| Crystal | Symmetry | System | Method | Result | observed |
|---|---|---|---|---|---|
| Tl₂LiAlH₆ | Fm-3m | - | r2SCAN | photon energy at which the absorption coefficient reaches 10 μm⁻¹ 3.505 eV; reflectivity at 589 nm 22.11 %; optical constant n at 589 nm 2.775; k (589 nm) 0.006; optical constant n at 193 nm 1.212; k (193 nm) 2.529 | - |
| Bi₂SiN₂O₂ | P-3m1 | using the Bi₂CN₂O₂ cell parameters | GW (G0W0 from r2SCAN) | photon energy at which the absorption coefficient reaches 10 μm⁻¹ 2.018 eV; reflectivity at 589 nm 28.61 %; optical constant n at 589 nm 3.193; k (589 nm) 0.554; optical constant n at 193 nm 2.560; k (193 nm) 1.582 | - |
| BeCaO₂ | I-42d | +1.5% biaxial (001) strain at constant perpendicular cell length | r2SCAN | photon energy at which the absorption coefficient reaches 10 μm⁻¹ 6.105 eV; reflectivity at 589 nm 9.209 %; optical constant n at 589 nm 1.871; k (589 nm) 0.000; optical constant n at 193 nm 2.575; k (193 nm) 0.427 | - |
| CaZrNb₂O₈ | I-4m2 | +1.5% [110]/[001] shear strain | PBEsol | photon energy at which the absorption coefficient reaches 10 μm⁻¹ 4.241 eV; reflectivity at 589 nm 15.62 %; optical constant n at 589 nm 2.307; k (589 nm) 0.000; optical constant n at 193 nm 2.426; k (193 nm) 1.378 | - |
| SbSBr | P3m1 | - | r2SCAN | photon energy at which the absorption coefficient reaches 10 μm⁻¹ 1.988 eV; reflectivity at 589 nm 32.40 %; optical constant n at 589 nm 3.554; k (589 nm) 0.542; optical constant n at 193 nm 1.033; k (193 nm) 2.011 | - |
| MgZnBiSbN₄ | Pc | biaxial ε∥ = +2%, (001) plane | DSH | photon energy at which the absorption coefficient reaches 10 μm⁻¹ 2.491 eV; reflectivity at 589 nm 27.01 %; optical constant n at 589 nm 3.164; k (589 nm) 0.000; optical constant n at 193 nm 2.179; k (193 nm) 1.558 | - |
| In₂AlPAs₂ | Pm | using the In₂GaPAs₂ cell parameters | r2SCAN | photon energy at which the absorption coefficient reaches 10 μm⁻¹ 2.319 eV; reflectivity at 589 nm 33.07 %; optical constant n at 589 nm 3.682; k (589 nm) 0.292; optical constant n at 193 nm 1.369; k (193 nm) 2.634 | - |
| Li2TlAsS4 | I-42m | +1% biaxial strain in the (100) plane | DD-r2SCANH | photon energy at which the absorption coefficient reaches 10 μm⁻¹ 4.221 eV; reflectivity at 589 nm 16.54 %; optical constant n at 589 nm 2.371; k (589 nm) 0.000; optical constant n at 193 nm 2.480; k (193 nm) 1.425 | - |
| body-centered cubic Ag₃PO₄ | - | uniaxial strain ε = -0.8% along [001] | HSE06 | photon energy at which the absorption coefficient reaches 10 μm⁻¹ 5.188 eV; reflectivity at 589 nm 8.693 %; optical constant n at 589 nm 1.836; k (589 nm) 0.008; optical constant n at 193 nm 2.170; k (193 nm) 0.452 | unstrained Ag3PO4 (cubic H2_1, P-43n): refractive index 1.975 (at 589 nm) |
| K₂Li₄SbAs | Pmm2 | +2.25% biaxial (001) strain at constant perpendicular cell length | PBEsol | photon energy at which the absorption coefficient reaches 10 μm⁻¹ 2.054 eV; reflectivity at 589 nm 33.06 %; optical constant n at 589 nm 3.612; k (589 nm) 0.560; optical constant n at 193 nm 0.719; k (193 nm) 1.398 | - |
| SrW₂S₆ | C2/m | - | r2SCAN-L | photon energy at which the absorption coefficient reaches 10 μm⁻¹ 1.125 eV; reflectivity at 589 nm 31.94 %; optical constant n at 589 nm 3.032; k (589 nm) 1.250; optical constant n at 193 nm 1.727; k (193 nm) 1.625 | - |
| Ga₄AlP₂As₃ | Imm2 | biaxial ε∥ = -1.2%, (010) plane | r2SCAN | photon energy at which the absorption coefficient reaches 10 μm⁻¹ 2.618 eV; reflectivity at 589 nm 32.34 %; optical constant n at 589 nm 3.635; optical constant n at 193 nm 1.500; k (193 nm) 2.914 | - |
| KRbCu₂C₄ | P4/mmm | - | r2SCAN | photon energy at which the absorption coefficient reaches 10 μm⁻¹ 2.234 eV; reflectivity at 589 nm 20.30 %; optical constant n at 589 nm 2.635; k (589 nm) 0.103; optical constant n at 193 nm 1.508; k (193 nm) 0.364 | - |
| Y₂Se₃ | P-3m1 | +2.25% [1-100]/[0001] shear strain | MN15-L | photon energy at which the absorption coefficient reaches 10 μm⁻¹ 2.619 eV; reflectivity at 589 nm 27.43 %; optical constant n at 589 nm 3.197; k (589 nm) 0.091; optical constant n at 193 nm 1.987; k (193 nm) 1.990 | - |
| Sn₂SSeTe₂ | P2 | - | B1WC | photon energy at which the absorption coefficient reaches 10 μm⁻¹ 1.599 eV; reflectivity at 589 nm 55.33 %; optical constant n at 589 nm 5.239; k (589 nm) 2.826; optical constant n at 193 nm 1.419; k (193 nm) 2.210 | - |
| Sn₃PbO₈ | Pm | biaxial ε∥ = -1%, (001) plane | SCAN+rVV10 | photon energy at which the absorption coefficient reaches 10 μm⁻¹ 2.668 eV; reflectivity at 589 nm 17.81 %; optical constant n at 589 nm 2.432; k (589 nm) 0.240; optical constant n at 193 nm 1.940; k (193 nm) 0.663 | - |